Simulation summary

orthorhombic Sn2SiGe5 (Ima2) / PET-OMat-S (machine-learned potential) / excess enthalpy over a mechanical mixture of Amm2 Sn3Ge5 and Amm2 Si3Ge5: 27.82 meV per atom
SnSi5Ge10 (Imm2) / GFN1-xTB (tight binding) / excess enthalpy over a mechanical mixture of Amm2 Sn3Ge5 and Amm2 Si3Ge5: 8.644 meV per atom